With r2SCAN, we obtain for an In atom (bonded to 5 O; 2.60 Å from the defect) at interstitial H (charge +1; as a hydroxyl; nearest metals In at 2.6 Å, In at 2.6 Å, Zn at 3.7 Å, Zn at 3.7 Å and Zn at 3.8 Å) in amorphous InGaZnO4 of low density (4.75 g/cm³) (remark: not checked against measurements; a learned potential made the glass; without the cell's charged background, about 0.2 eV higher per unit of positive charge; with the core hole its sign may differ) an initial-state chemical shift of the In 1s binding energy from its mean in the defect-free film of -0.12 eV and an initial-state contribution to the In 1s binding energy shift, referenced to the same atom with no defect present of -0.21 eV.
Calculations on the reaction Sn* + pyridine(g) → Sn(py)* (py = pyridine) at a top Sn atom (originally bonded to 6 F) on SnF4(001) facet (1.65 nm² cell) with HSE06-D3(BJ)//r2SCAN+rVV10 (remark: not checked against measurements) yield a reaction energy ΔE for taking up the ligand of -1.67 eV.